r2SCAN gives N migration by the interstitial mechanism in TiB2 (space group P6/mmm) (at the highest saddle for diffusion in three dimensions, N next to 2 B) a minimum N-B distance of 1.38 angstrom, a d(N–nearest ideal B site) of 0.97 angstrom and a site-to-site distance d for the N jump of 1.08 angstrom.